## RhAsS (P2_13)
r2SCAN+D3(BJ) results
formation energy: -0.8 eV per atom

## Ta2Nb7 (C2/m)
r2SCAN+rVV10 results
density of states within about 0.4 eV of the Fermi level: 1.338 states/eV per atom

## InAl4P2As3 (Cm), (010) surface, 6.0 Å thick layer
PBEsol results
surface energy: 0.9 J/m²

## rock-salt NbC (Fm-3m), P substituting for C, 1 in 27
r2SCAN+D3(BJ)-ATM results
density of states within about 0.4 eV of the Fermi level: 0.363 states/eV per atom

## PtAuAl4 (P4/mmm)
AM05 results
density of states within about 0.4 eV of the Fermi level: 0.358 states/eV per atom

## RbLiRuF6 (P312), (11-20) surface, 7.9 Å thick layer
HSE06 results
ionization potential: 7.1 eV

## PuOI (P4/nmm), sheet, 2-layer stack
LDA+U results
remark: doubtful
density of states within about 0.2 eV of the Fermi level: 0.914 states/eV per atom
spin polarisation near the Fermi level: 100 %

## C14 HfFe2
r2SCAN+rVV10 results
density of states within about 0.4 eV of the Fermi level: 0.488 states/eV per atom
spin polarisation near the Fermi level: 4.23 %
largest spin moment on one atom: 2.539 μB

## Ta5C2N3 (Cm), point defect Zr_Ta (site 5 of 5), 1 of 15 replaced
r²SCAN results
density of states within about 0.4 eV of the Fermi level: 0.459 states/eV per atom

## Y2Rh3Sn5 (Cmc2_1), point defect Cd_Sn (site 2 of 5), x_Cd = 10%
LDA results
density of states within about 0.4 eV of the Fermi level: 0.514 states/eV per atom

## VAu (P4/nmm), neutral Au vacancy, 32-atom cell, V-rich
SevenNet-0 (machine-learned potential) results
remark: doubtful: it relaxed to a cell whose proportions differ from the given one's by over 8%
formation energy: 1.5 eV

## MgY2Ag (Fm-3m), neutral Ag interstitial, 32-atom cell, from the pure elements
BEEF-vdW results
remark: doubtful: it includes the strain energy of another functional's geometry
formation energy: 1.2 eV